| compound | space group | functional | remark | energy of mixing from In4GaAs2Sb3 and Al4GaAs2Sb3 in the Cm structure [meV/atom] |
|---|---|---|---|---|
| Al2In2GaAs2Sb3 | Pm | PBE | doubtful: it includes the strain energy of another functional's geometry | 8.603 |